Computed values

formula, space group, case, functional, remark, result
cubic Laves phase SrPd₂, Fd3̄m, -, revTPSS, -, density of states within about 0.2 eV of the Fermi energy 0.476 states/eV per atom
Y₂VCu₃, R3̄m, same cell size and shape as Y₂VIr₃, HSE06, -, density of states within about 0.2 eV of the Fermi energy 0.438 states/eV per atom; spin polarization P close to the Fermi level -31.75 %; maximum spin magnetic moment on a single atom 2.737 μB
LaAgTe, P4/nmm, +1.5% axial strain along [100] at fixed cross-section, r2SCAN, -, density of states within about 0.2 eV of the Fermi energy 0.220 states/eV per atom; strain energy per atom 1.580 meV/atom; longitudinal stress in uniaxial tension (+) or compression (−) 1.133 GPa
Sc₂Se, P6₃/mmc, -, PBEsol, -, density of states within about 0.2 eV of the Fermi energy 1.729 states/eV per atom; unscreened plasma energy averaged over polarisation directions 2.541 eV; ab-plane unscreened plasma frequency 2.224 eV; free-carrier plasma energy in the c direction 3.078 eV; direction-averaged ρλ 13.56 10⁻¹⁶ Ω m²; product of resistivity and electron mean free path in the ab plane 15.70 10⁻¹⁶ Ω m²
Ta₄NbW, C2/m, +1.6% isotropic strain within the (010) plane, r²SCAN+D3(BJ), -, density of states within about 0.2 eV of the Fermi energy 1.115 states/eV per atom; strain energy per atom 8.540 meV/atom; average in-plane stress (tensile positive) 4.686 GPa
ScRhCuAu, Pmmm, on the lattice of ScRhPtAu, HSEsol, -, density of states within about 0.2 eV of the Fermi energy 0.151 states/eV per atom; average electron speed at the Fermi level 7.083 10⁵ m/s
V4CN, C2/m, -, MS-PBEl, -, density of states within about 0.2 eV of the Fermi energy 0.576 states/eV per atom
VIr₂Zn, P4/mmm, pressurized to 2 GPa, r2SCAN, -, density of states within about 0.2 eV of the Fermi energy 0.717 states/eV per atom; average electron speed at the Fermi level 5.095 10⁵ m/s
V₄NiPd, Cmmm, +1.5% isotropic strain within the (001) plane, WC, -, density of states within about 0.2 eV of the Fermi energy 1.082 states/eV per atom
Ti₃Ru, P4/mmm, -, LDA+SOC, -, density of states within about 0.2 eV of the Fermi energy 1.292 states/eV per atom; average electron speed at the Fermi level 2.754 10⁵ m/s
CaPt3Cu2, P6/mmm, on the lattice of BaPt3Cu2, WC+SOC, doubtful, density of states within about 0.2 eV of the Fermi energy 0.651 states/eV per atom
InAl₂NSb₂, Cm, same cell size and shape as InGa₂NSb₂, revTPSS, -, density of states within about 0.2 eV of the Fermi energy 0.167 states/eV per atom